{"formula": "Ag2NiCl4", "sg": "No. 74", "xc": "DFT-HSE06", "calculated E_gap [eV]": 2.96}